Computed values

r²SCAN+rVV10 gives dichlorobis(cyclopentadienyl)hafnium adsorbed on a full inhibitor layer of bis(dimethylamino)dimethylsilane (bound by SiMe2(NMe2)2 + H* → SiC4H12N* + C2H7N; 2.1 per nm²), less one molecule per cell, on a-SiO2 with an OH site density of 4.1 sites/nm² (in-plane cell area 1.45 nm²) (remark: not checked against measurements; one patch of a glass that a learned potential made; the reference layer relaxed to a lower form; the slab has a lower form) an adsorption energy for molecular (undissociated) adsorption, negative if favorable of -0.87 eV.